First-principles data

Within transition-state theory with Eckart tunneling on r2SCAN-D4//ωB97X-D3(BJ), the protonolysis reaction Sn(CH3)2I2(g) + HI(g) → Sn(CH3)I3(g) + CH4(g) (remark: the same calculation in ωB97M-V missed its lab check on rates) is found to have a log10 of the rate constant in cm³ molecule⁻¹ s⁻¹ (100 °C, high-pressure limit) of -27.0, a log10 of the rate constant in cm³ molecule⁻¹ s⁻¹ (200 °C, high-pressure limit) of -24.3, a log10 of the rate constant in cm³ molecule⁻¹ s⁻¹ (300 °C, high-pressure limit) of -22.4 and a log10 of the rate constant in cm³ molecule⁻¹ s⁻¹ (400 °C, high-pressure limit) of -21.1. the gas-phase abstraction Ga(C2H5)3 + CF3 → Ga(CH3CH)(C2H5)2 + CHF3 was studied in transition-state theory with Eckart tunneling on PW6B95-D3(BJ)//ωB97X-D3(BJ), where its log10 of the rate constant in cm³ molecule⁻¹ s⁻¹ (100 °C, high-pressure limit) equals -15.8, its log10 of the rate constant in cm³ molecule⁻¹ s⁻¹ (200 °C, high-pressure limit) equals -15.5, its log10 of the rate constant in cm³ molecule⁻¹ s⁻¹ (300 °C, high-pressure limit) equals -15.2 and its log10 of the rate constant in cm³ molecule⁻¹ s⁻¹ (400 °C, high-pressure limit) equals -15.0. Within transition-state theory with Eckart tunneling on PBE0-D3(BJ)//ωB97X-D3(BJ), the reaction GeH4(g) + Si2Cl6(g) → GeH3SiCl3(g) + SiHCl3(g) (remark: not checked against measurements) is found to have a log10 of the rate constant in cm³ molecule⁻¹ s⁻¹ (100 °C, high-pressure limit) of -49.4, a log10 of the rate constant in cm³ molecule⁻¹ s⁻¹ (200 °C, high-pressure limit) of -41.8, a log10 of the rate constant in cm³ molecule⁻¹ s⁻¹ (300 °C, high-pressure limit) of -36.7 and a log10 of the rate constant in cm³ molecule⁻¹ s⁻¹ (400 °C, high-pressure limit) of -33.2. Within transition-state theory with Eckart tunneling on PBE0-D3(BJ)//ωB97X-D3(BJ) (ωB97X-V for some structures), the gas-phase reaction WCl5 + cyclo[OSiH2OSiH2OSiH2OSiH2] → W(OSiH2OSiH2OSiH2OSiH2Cl)Cl4 (second reactant: a molecular model of a siloxane ring of four Si; surface modeled: silica) (remark: not checked against measurements; strong spin-orbit coupling is left out) is found to have a log10 of the rate constant in cm³ molecule⁻¹ s⁻¹ (100 °C, high-pressure limit) of -20.2, a log10 of the rate constant in cm³ molecule⁻¹ s⁻¹ (200 °C, high-pressure limit) of -19.3, a log10 of the rate constant in cm³ molecule⁻¹ s⁻¹ (300 °C, high-pressure limit) of -18.6 and a log10 of the rate constant in cm³ molecule⁻¹ s⁻¹ (400 °C, high-pressure limit) of -18.1. Within transition-state theory with Eckart tunneling on PW6B95-D3(BJ)//ωB97X-D3(BJ), the vapor-phase conversion of TaCl5 and GeH3 into TaCl4 and GeH3Cl by an abstraction mechanism (remark: not checked against measurements; overstated, as the saddle lies below the reactants; strong spin-orbit coupling is left out) is found to have a log10 of the rate constant in cm³ molecule⁻¹ s⁻¹ (100 °C, high-pressure limit) of -9.8, a log10 of the rate constant in cm³ molecule⁻¹ s⁻¹ (200 °C, high-pressure limit) of -10.4, a log10 of the rate constant in cm³ molecule⁻¹ s⁻¹ (300 °C, high-pressure limit) of -10.9 and a log10 of the rate constant in cm³ molecule⁻¹ s⁻¹ (400 °C, high-pressure limit) of -11.3. the gas-phase protolysis Ni(dmap)2 + CH3OH → Ni(CH3O)(dmap) + Hdmap (Hdmap: 1-dimethylamino-2-propanol, dmap: 1-dimethylamino-2-propoxide) was studied in transition-state theory with Eckart tunneling on ωB97M-V//ωB97X-D3(BJ) (ωB97X-V for some structures) (remark: this method missed its lab check on rates; in ωB97M-V at 300 °C it's limited by the products' separation, so only an upper bound; needs a change of spin, so may be far slower; another path, which needs no crossing of spins, may set the rate; overstated, as the saddle lies below the reactants), where its log10 of the rate constant in cm³ molecule⁻¹ s⁻¹ (100 °C, triplet path, high-pressure limit) equals -18.1, its log10 of the rate constant in cm³ molecule⁻¹ s⁻¹ (200 °C, triplet path, high-pressure limit) equals -15.5, its log10 of the rate constant in cm³ molecule⁻¹ s⁻¹ (300 °C, triplet path, high-pressure limit) equals -13.8 and its log10 of the rate constant in cm³ molecule⁻¹ s⁻¹ (400 °C, triplet path, high-pressure limit) equals -12.6. the protonolysis reaction GaH2F(g) + H2(g) → GaH3(g) + HF(g) was studied in transition-state theory with Eckart tunneling on PBE0-D3(BJ)//ωB97X-D3(BJ) (remark: the same calculation in ωB97M-V missed its lab check on rates), where its log10 of the rate constant in cm³ molecule⁻¹ s⁻¹ (100 °C, high-pressure limit) equals -24.5, its log10 of the rate constant in cm³ molecule⁻¹ s⁻¹ (200 °C, high-pressure limit) equals -21.9, its log10 of the rate constant in cm³ molecule⁻¹ s⁻¹ (300 °C, high-pressure limit) equals -20.1 and its log10 of the rate constant in cm³ molecule⁻¹ s⁻¹ (400 °C, high-pressure limit) equals -18.9. the gas-phase protolysis Al(CH3CH(CH3)O)(CH3)2 + CH3OH → Al(CH3CH(CH3)O)(CH3O)(CH3) + CH4 was studied in transition-state theory with Eckart tunneling on CCSD(T)//ωB97X-D3(BJ) (remark: the same calculation in ωB97M-V missed its lab check on rates; overstated, as the saddle lies below the reactants), where its log10 of the rate constant in cm³ molecule⁻¹ s⁻¹ (100 °C, high-pressure limit) equals -14.2, its log10 of the rate constant in cm³ molecule⁻¹ s⁻¹ (200 °C, high-pressure limit) equals -14.4, its log10 of the rate constant in cm³ molecule⁻¹ s⁻¹ (300 °C, high-pressure limit) equals -14.5 and its log10 of the rate constant in cm³ molecule⁻¹ s⁻¹ (400 °C, high-pressure limit) equals -14.6.